First-principles data

rev-vdW-DF2 gives SiF2 adsorbed on the Mo(110) surface a closest Si(ads)–Mo(surf) contact of 2.45 Å, a closest F(ads)–Mo(surf) contact of 2.44 Å and a max. F-Si bond length (adsorbate) of 1.69 Å.